Computed values

tetragonal CaC₄O₄ [I4₁/amd]; r2SCAN+rVV10; interfacial adhesion work W_adh with Ag(111) at the r²SCAN+rVV10 level 0.43 J/m²; r2SCAN+rVV10 interfacial energy with Ag(111) 1.12 J/m²; r2SCAN+rVV10 wetting ratio with Ag(111) 0.18
HfSnO4 [P2/c], partner: Ag(111); r2SCAN+rVV10; interfacial adhesion work W_adh with Ag(111) at the r²SCAN+rVV10 level 1.05 J/m²; r2SCAN+rVV10 wetting ratio with Ag(111) 0.45; r2SCAN+rVV10 interfacial energy with Ag(111) 2.05 J/m²
SrHfO3 [Pnma]; r2SCAN+rVV10; interfacial adhesion work W_adh with Ag(111) at the r²SCAN+rVV10 level 0.92 J/m²; r2SCAN+rVV10 wetting ratio with Ag(111) 0.39
dolomite-type BaTi(BO₃)₂; r2SCAN+rVV10; interfacial adhesion work W_adh with Ag(111) at the r²SCAN+rVV10 level 0.55 J/m²; r2SCAN+rVV10 interfacial energy with Ag(111) 1.42 J/m²; r2SCAN+rVV10 wetting ratio with Ag(111) 0.23
trigonal SrMgO₂ [P3₁21], partner: Ag(111), face: (0 1 2); r2SCAN+rVV10; interfacial adhesion work W_adh with Ag(111) at the r²SCAN+rVV10 level 1.09 J/m²; r2SCAN+rVV10 wetting ratio with Ag(111) 0.46; r2SCAN+rVV10 interfacial energy with Ag(111) 1.46 J/m²